{"compound": "H2O(aq) + Sc(OH)2(OScF2(H2O))(H2O)(aq) → ScF2(OH)(H2O)(aq) + Sc(OH)3(H2O)(aq)", "system": "1 M undissociated species in pure water, implicit solvent only", "method": "ωB97M-V/SMD//B3LYP-D4", "remark": "checked against only a few measurements", "reaction free energy at 25 °C [kJ mol⁻¹]": 32.9, "electronic reaction energy ΔE [kJ mol⁻¹]": 66.5}
{"compound": "aqueous reaction CH3COOH + In(OH)2(OIn(OH)2(H2O))(H2O) → In(OH)2(OC(O)(CH3))(H2O) + In(OH)3(H2O)", "system": "1 M undissociated species in pure water, implicit solvent only", "method": "LC-ωPBE-D3(BJ)/SMD//B3LYP-D4", "remark": "checked against only a few measurements", "reaction free energy at 25 °C [kJ mol⁻¹]": 8.7}
{"compound": "the aqueous reaction HCl + Ti(NH2)3(NHTi(NH2)3) → TiCl(NH2)3 + Ti(NH2)4", "system": "undissociated molecules at 1 mol/L in pure water, no explicit solvent", "method": "ωB97M-V/SMD//B3LYP-D4", "remark": "checked against only a few measurements", "reaction free energy at 25 °C [kJ mol⁻¹]": -95.5, "electronic reaction energy ΔE [kJ mol⁻¹]": -81.8}
{"compound": "solution-phase reaction H2O + GeH(SiH3)3 → H2 + Ge(OH)(SiH3)3 (solvent: water)", "system": "1 M undissociated species in pure water, implicit solvent only", "method": "r2SCAN-D4/SMD//B3LYP-D4", "remark": "checked against only a few measurements", "reaction free energy at 25 °C [kJ mol⁻¹]": 12.1}
{"compound": "formation of B(NH2)3 and B(OH)3 from B(NH2)2(NHB(OH)2) and H2O in aqueous solution", "system": "1 M undissociated species in pure water, implicit solvent only", "method": "LC-ωPBE-D3(BJ)/SMD//B3LYP-D4", "remark": "checked against only a few measurements", "reaction free energy at 25 °C [kJ mol⁻¹]": -36.9}
{"compound": "solution-phase reaction HCl + Ti(OH)3(NH2) → NH3 + TiCl(OH)3 (solvent: water)", "system": "1 M undissociated species in pure water, implicit solvent only", "method": "r2SCAN-D4/SMD//B3LYP-D4", "remark": "checked against only a few measurements", "reaction free energy at 25 °C [kJ mol⁻¹]": -55.4}
{"compound": "solution-phase reaction H2O2 + SiH2(SiH3)2 → H2O + SiH(OH)(SiH3)2 (solvent: water)", "system": "1 M undissociated species in pure water, implicit solvent only", "method": "ωB97M-V/C-PCM//B3LYP-D4", "remark": "checked against only a few measurements", "reaction free energy at 25 °C [kJ mol⁻¹]": -396.2}
{"compound": "solution-phase reaction H2O + SiH3(GeH3) → H2 + GeH2(OH)(SiH3) (solvent: water)", "system": "1 M undissociated species in pure water, implicit solvent only", "method": "ωB97M-V/SMD//B3LYP-D4", "remark": "checked against only a few measurements", "reaction free energy at 25 °C [kJ mol⁻¹]": 6.1, "electronic reaction energy ΔE [kJ mol⁻¹]": 19.5}
{"compound": "the aqueous reaction HF + [B(OH)4]⁻ → H2O + [BF(OH)3]⁻", "system": "undissociated molecules at 1 mol/L in pure water, no explicit solvent", "method": "ωB97M-V/C-PCM//B3LYP-D4", "remark": "ωB97M-V favors borates' fluorination far too much, to judge by measurements", "reaction free energy at 25 °C [kJ mol⁻¹]": -60.0}
{"compound": "the aqueous reaction CH3C(O)OOH + GeF2(SiH3)2 → CH3COOH + GeF2(SiH3)(OSiH3)", "system": "undissociated molecules at 1 mol/L in pure water, no explicit solvent", "method": "PBE0-D3(BJ)/SMD//B3LYP-D4", "remark": "checked against only a few measurements", "reaction free energy at 25 °C [kJ mol⁻¹]": -428.8}
{"compound": "reaction in water with H2O and Ge(OH)3(OGeF(OH)2) as reactants and GeF(OH)3 and Ge(OH)4 as products", "system": "1 M undissociated species in pure water, implicit solvent only", "method": "LC-ωPBE-D3(BJ)/SMD//B3LYP-D4", "remark": "checked against only a few measurements", "reaction free energy at 25 °C [kJ mol⁻¹]": -7.7}
{"compound": "aqueous reaction H2O + [PH(O)2(OPH(O)(OH))]⁻ → PH(O)(OH)2 + [PH(O)2(OH)]⁻", "system": "1 M undissociated species in pure water, implicit solvent only", "method": "DLPNO-CCSD(T)/CBS//B3LYP-D4 plus ωB97M-V/SMD solvation", "remark": "checked against only a few measurements", "reaction free energy at 25 °C [kJ mol⁻¹]": -0.1}